| formula | symmetry | method | remark | hole mass (harmonic mean over directions) [m_e] |
|---|---|---|---|---|
| MgSnO2 | Pmmn | PBEsol+D3 | doubtful | 0.691 |